Computed values

AM05 run on monoclinic Al7Ag5 (space group Pm), Pt-for-Ag substitution (site 4 of 5), 1 in 10 finished: DOS near EF (about ±0.4 eV) = 0.318 states/eV per atom
DFT-r2SCAN run on BaRh2Zn2 (space group I4/mmm), (100) surface, 11.2 Å film finished: avg. NN distance rNN = 2.604 Å, film thickness (nucleus to nucleus) = 9.195 Å, shortest interatomic distance d_min = 2.410 Å
DFT-r2SCAN run on tetragonal Pd4CoFe (space group P4/mmm) finished: net magnetic moment μ = 1.10 μB per atom
DFT-r2SCAN run on Ir2As2TeSe (space group P21) finished: enthalpy of formation = -0.55 eV/atom
DFT-PBEsol run on monoclinic Y8Sb3Te4 (space group C2/m), Nb-for-Sb substitution (site 1 of 2), 1 in 6 (remark: doubtful: the average over energy may be far from the value at the Fermi level itself, and can even change the other way) finished: DOS near EF (about ±0.4 eV) = 0.553 states/eV per atom
r²SCAN+rVV10 run on tetragonal Ga4NiTi5 (space group P4/mmm), (110) slab, 5.9 Å film (remark: doubtful: it includes the strain energy of another functional's geometry) finished: surface energy γ = 1.92 J m⁻²
DFT-HSE06 run on Y2Al3Si2 (space group C2/m), (100) surface, 5.0 Å film finished: work function Φ = 3.65 eV
DFT-r2SCAN run on orthorhombic SnPb4Se2Te3 (space group Imm2), neutral Se monovacancy (site 1 of 2), 30-atom cell, from the pure elements finished: E_f = 2.54 eV